{"formula": "Ce1 Cs2 I6", "sg": "Fm-3m, no. 225", "xc": "r2SCAN", "crystal density [g/cm³]": 4.44, "decomposition energy (negative if stable) [meV per atom]": -15, "E_coh per atom [eV/atom]": 3.03}
{"formula": "Cu1 P1 Si1 Ti1", "sg": "P4/nmm, no. 129", "xc": "r2SCAN", "crystal density [g/cm³]": 5.20, "decomposition energy (negative if stable) [meV per atom]": 70, "E_coh per atom [eV/atom]": 4.77, "N(EF) [per eV per atom]": 0.22}
{"formula": "Al1 Ir1 Mg1 Ti1", "sg": "F-43m, no. 216", "xc": "r2SCAN", "crystal density [g/cm³]": 8.06, "decomposition energy (negative if stable) [meV per atom]": 6, "E_coh per atom [eV/atom]": 5.01}
{"formula": "β-ZnC2O4", "xc": "r2SCAN", "crystal density [g/cm³]": 3.51, "decomposition energy (negative if stable) [meV per atom]": 81, "E_coh per atom [eV/atom]": 5.35}